{"compound": "Mo8Cr", "space_group": "I4/mmm", "system": "-1% biaxial strain in the (001) plane", "method": "DFT (r2SCAN)", "lattice strain perpendicular to the (001) planes [%]": 0.621}
{"compound": "tetragonal BaSrTi2O6 (BST50)", "space_group": "#123", "system": "(001) in-plane biaxial strain of -0.8%", "method": "DFT (r2SCAN)", "lattice strain perpendicular to the (001) planes [%]": 0.545}
{"compound": "tetragonal B2Mo2Ta", "space_group": "#127", "system": "(001) in-plane biaxial strain of +1.6%", "method": "DFT (r2SCAN)", "lattice strain perpendicular to the (001) planes [%]": -0.948}
{"compound": "chalcopyrite MgSiN2", "space_group": "I-42d", "system": "-1.2% biaxial strain in the (001) plane", "method": "DFT (PBEsol)", "lattice strain perpendicular to the (001) planes [%]": 1.887}
{"compound": "tetragonal AlKSe2", "space_group": "#140", "system": "(001) in-plane biaxial strain of +2.4%", "method": "hybrid DFT (HSE06)", "lattice strain perpendicular to the (001) planes [%]": -0.380}
{"compound": "chalcopyrite cadmium silicon phosphide", "system": "(001) in-plane biaxial strain of -1.5%", "method": "hybrid DFT (HSE06)", "lattice strain perpendicular to the (001) planes [%]": 1.758}
{"compound": "tetragonal CGeSi", "space_group": "#119", "system": "(001) in-plane biaxial strain of +3%", "method": "DFT (r2SCAN)", "lattice strain perpendicular to the (001) planes [%]": -2.011}
{"compound": "chalcopyrite zinc tin arsenide", "space_group": "#122", "system": "(001) in-plane biaxial strain of +1.5%", "method": "hybrid DFT (HSE06)", "lattice strain perpendicular to the (001) planes [%]": -1.423}